{"compound": "PuSi₃", "space_group": "P4/mmm", "method": "r2SCAN", "magnetic moment [μB/atom]": 0.00}
{"compound": "ScBi3Ru2O9", "space_group": "C2/m", "method": "r2SCAN", "magnetic moment [μB/atom]": 0.15}
{"compound": "Al₂Cu₄Co", "space_group": "R3̄m", "method": "AM05", "magnetic moment [μB/atom]": 0.09}
{"compound": "Co3P", "space_group": "I-4", "system": "on the lattice of Mn3P", "method": "PBEsol", "magnetic moment [μB/atom]": 0.69}
{"compound": "Fe₅NiRh₄", "space_group": "P3m1", "method": "r²SCAN+rVV10", "magnetic moment [μB/atom]": 1.67}
{"compound": "Ga₃Co₄Ge", "space_group": "R3", "method": "WC", "magnetic moment [μB/atom]": 0.24}
{"compound": "CuCoTi", "space_group": "I4mm", "method": "mBEEF", "magnetic moment [μB/atom]": 0.24}
{"compound": "Ni₂Co₄Fe₂Mn", "space_group": "P3m1", "system": "constrained to the MnFe₂Co₄Pd₂ lattice", "method": "PBEsol", "remark": "doubtful", "magnetic moment [μB/atom]": 1.26}
{"compound": "InMo₃O₉", "space_group": "P6mm", "system": "+2.4% [0001] uniaxial strain", "method": "r2SCAN", "magnetic moment [μB/atom]": 0.08}
{"compound": "Ga₂Co₄Fe₃", "space_group": "P3̄m1", "method": "HISS", "magnetic moment [μB/atom]": 1.69}
{"compound": "β-manganese pyrovanadate", "space_group": "C2/m", "system": "-2.4% equibiaxial strain in (001), other strain components zero", "method": "PBEsol", "remark": "doubtful: it relaxed to a cell whose proportions differ from the given one's by over 8%", "magnetic moment [μB/atom]": 0.91}
{"compound": "Ir₇Mn", "space_group": "I4/mmm", "method": "HSE06", "magnetic moment [μB/atom]": 0.00}
{"compound": "CoCu", "space_group": "Pmma", "method": "PBEsol", "magnetic moment [μB/atom]": 0.82}
{"compound": "VTi₂S₂Se₄", "space_group": "P3m1", "system": "constrained to the Nb₂VS₂Se₄ lattice", "method": "LDA", "magnetic moment [μB/atom]": 0.05}
{"compound": "Nb₃TiS₄Se₄", "space_group": "P3m1", "method": "HISS", "magnetic moment [μB/atom]": 0.24}
{"compound": "Zn₂CuMgO₄", "space_group": "I4̄2m", "method": "r2SCAN", "magnetic moment [μB/atom]": 0.12}
{"compound": "CoMoWTi", "space_group": "Imm2", "system": "-0.5% [010] uniaxial strain", "method": "r2SCAN", "magnetic moment [μB/atom]": 0.36}
{"compound": "Co₃SiGe₂", "space_group": "P3̄m1", "method": "r2SCAN", "magnetic moment [μB/atom]": 0.45}
{"compound": "Co5Al3", "space_group": "Cmmm", "method": "LDA", "magnetic moment [μB/atom]": 0.42}
{"compound": "Co₃Fe", "space_group": "P6₃/mmc", "method": "HSE06", "magnetic moment [μB/atom]": 2.34}
{"compound": "PdCu₃Co₄", "space_group": "P6̄m2", "method": "PBEsol+SOC", "magnetic moment [μB/atom]": 0.88}
{"compound": "In₂Cr₂C", "space_group": "P6₃/mmc", "system": "constrained to the Mo₂In₂C lattice", "method": "r2SCAN", "magnetic moment [μB/atom]": 0.60}
{"compound": "Ga₂Co₅Fe", "space_group": "I4/mmm", "system": "uniaxial ε_[100] = +2%, ε_⊥ = 0", "method": "PBEsol", "magnetic moment [μB/atom]": 1.16}
{"compound": "NiPtFe₄", "space_group": "Cmmm", "system": "+1.6% isotropic strain within the (001) plane", "method": "PBEsol+SOC", "magnetic moment [μB/atom]": 1.83}